{"formula": "a single Mg adatom at an A step (with a square microfacet) of Re(0001)", "xc": "r2SCAN+rVV10", "adsorption energy difference between the foot of the step and the terrace (step minus terrace, negative if the step is favored) [eV]": -0.618}